## O vacancy with added H near the Al2O3/GaN(0001) interface, 1.1 Å into the amorphous Al2O3 from interface 2, the N face, (000-1), of GaN against Al2O3
HSE results
remark: one site in one model; the defect moves or rebonds away from this site; a lower structure may be missing; the passivant doesn't stay bonded at the defect; its depth differs with its charge; includes a wider rearrangement of the stack; not checked against measurements
binding energy of H referenced to interstitial H (5.1 Å into the amorphous Al2O3), Fermi energy at the VBM of GaN, positive = bound: -1.88 eV
binding energy of H referenced to interstitial H (5.1 Å into the amorphous Al2O3), Fermi energy at mid-gap of GaN, positive = bound: -1.88 eV